Computed values

## PtNi8 (I4/mmm, No. 139), (100) surface, 3.7 Å thick film
r²SCAN results
density of states within about 0.2 eV of the Fermi level: 1.133 states/eV per atom
spin polarisation near the Fermi level: -65.47 %
largest spin moment on one atom: 0.928 μB

## Hf4TiN5 (I4/m)
HSE results
density of states within about 0.2 eV of the Fermi level: 0.291 states/eV per atom

## PtTa2S2Se4 (C2/m, No. 12)
r²SCAN+D3(BJ) results
density of states within about 0.2 eV of the Fermi level: 0.142 states/eV per atom

## Rh2Ni3, (0001)-oriented film, slab thickness ca. 10 Å, Miller indices {111} in the underlying cubic lattice, Cu substitution at the outermost Ni positions
PBEsol+SOC results
density of states within about 0.2 eV of the Fermi level: 1.269 states/eV per atom
largest spin moment on one atom: 0.719 μB
largest orbital moment on one atom, in size: 0.067 μB

## Ir4CuAl5 (P4/mmm, No. 123)
HISS results
density of states within about 0.2 eV of the Fermi level: 0.155 states/eV per atom

## Pd5Zn4Al (P4/mmm, No. 123), (110) surface, 8.8 Å thick film
optB88-vdW results
remark: doubtful
density of states within about 0.2 eV of the Fermi level: 0.297 states/eV per atom

## HfTaSe (P4/nmm, No. 129), two-dimensional crystal, N = 2 layers
vdW-DF3-opt2 results
density of states within about 0.2 eV of the Fermi level: 0.618 states/eV per atom

## Ti6Co7 (R-3m, No. 166), (10-11) surface, 4.0 Å thick film
GGA-PBEsol results
density of states within about 0.2 eV of the Fermi level: 1.442 states/eV per atom
spin polarisation near the Fermi level: -16.85 %
largest spin moment on one atom: 1.226 μB

## Mg2Ir2Si (P4/mbm, No. 127), (100) surface, 12.2 Å thick film
r²SCAN results
density of states within about 0.2 eV of the Fermi level: 0.403 states/eV per atom

## CoPtCu4 (P-3m1, No. 164), (10-10) surface, 6.7 Å thick film
DFT-LDA results
density of states within about 0.2 eV of the Fermi level: 0.750 states/eV per atom
spin polarisation near the Fermi level: -42.05 %
largest spin moment on one atom: 1.647 μB

## YCo4Sn2Ge4 (I-42m, No. 121), (001) surface, 4.2 Å thick film
r²SCAN results
density of states within about 0.2 eV of the Fermi level: 0.642 states/eV per atom

## Ba2NiO4 (I4/mmm, No. 139), (001) surface, 12.9 Å thick film
GGA-PBEsol results
density of states within about 0.2 eV of the Fermi level: 0.983 states/eV per atom

## YNi2Al2 (I4/mmm)
vdW-DF3-opt1 results
density of states within about 0.2 eV of the Fermi level: 0.665 states/eV per atom

## Ta2Nb (P-3m1), (10-10) surface, 4.0 Å film
WC results
density of states within about 0.2 eV of the Fermi level: 1.696 states/eV per atom

## Zr5Rh4Cu (P4/mmm)
r²SCAN+SOC results
density of states within about 0.2 eV of the Fermi level: 0.837 states/eV per atom

## CaInAs (P4/nmm, No. 129)
r²SCAN+SOC results
density of states within about 0.2 eV of the Fermi level: 0.274 states/eV per atom

## Ir2Si (Pnma, No. 62), (001) surface, 15.3 Å thick film
r²SCAN+SOC results
density of states within about 0.2 eV of the Fermi level: 0.536 states/eV per atom

## YNiP2 (I-4m2)
OFR2 results
density of states within about 0.2 eV of the Fermi level: 0.327 states/eV per atom
mean Fermi velocity: 5.904 10⁵ m/s

## Ni3Si4 (C2/m, No. 12), (001) surface, 13.5 Å thick film
HSE results
density of states within about 0.2 eV of the Fermi level: 0.232 states/eV per atom

## CaY8 (I4/mmm), (110) surface, 15.0 Å film
r²SCAN+SOC results
density of states within about 0.2 eV of the Fermi level: 2.092 states/eV per atom

## Zr2TiN (Immm, No. 71), (100) surface, 8.2 Å thick film
GGA-PBEsol results
density of states within about 0.2 eV of the Fermi level: 0.968 states/eV per atom

## Hf6Si2P (P-62m), (10-10) surface, 18.6 Å film
SOGGA results
density of states within about 0.2 eV of the Fermi level: 0.569 states/eV per atom

## MnAlB (C2/m, No. 12)
DFT-LDA results
density of states within about 0.2 eV of the Fermi level: 0.241 states/eV per atom

## Nb5Al3 (I4/mcm, No. 140), (101) surface, 6.8 Å thick film
HSE results
density of states within about 0.2 eV of the Fermi level: 0.576 states/eV per atom

## Hf3RhCo2 (Cmmm, No. 65), (100) surface, 6.7 Å thick film
r²SCAN results
density of states within about 0.2 eV of the Fermi level: 0.629 states/eV per atom

## CuGe2As3 (Imm2, No. 44), (100) surface, 5.9 Å thick film
GGA-PBEsol results
density of states within about 0.2 eV of the Fermi level: 0.411 states/eV per atom

## Ti3TaIn2 (P4/mmm, No. 123), (110) surface, 9.3 Å thick film
r²SCAN results
density of states within about 0.2 eV of the Fermi level: 1.344 states/eV per atom

## Zr6PdTe2 (P-62m, No. 189), (10-10) surface, 6.7 Å thick film
HSE results
density of states within about 0.2 eV of the Fermi level: 1.262 states/eV per atom

## Te (Pm-3m, No. 221), (001) surface, 16.2 Å thick film
mBEEF results
density of states within about 0.2 eV of the Fermi level: 0.614 states/eV per atom

## Ti3AuAl2 (P4/mmm, No. 123), (110) surface, 6.0 Å thick film
HSE results
density of states within about 0.2 eV of the Fermi level: 0.655 states/eV per atom

## FeNi5 (Cmmm, No. 65), (010) surface, 15.6 Å thick film
DFT-LDA results
density of states within about 0.2 eV of the Fermi level: 0.997 states/eV per atom
largest spin moment on one atom: 2.772 μB

## GdPt2Si2 (P4/nmm, No. 129), (100) surface, 4.2 Å thick film
BEEF-vdW results
density of states within about 0.2 eV of the Fermi level: 0.755 states/eV per atom
spin polarisation near the Fermi level: -19.79 %
largest spin moment on one atom: 6.724 μB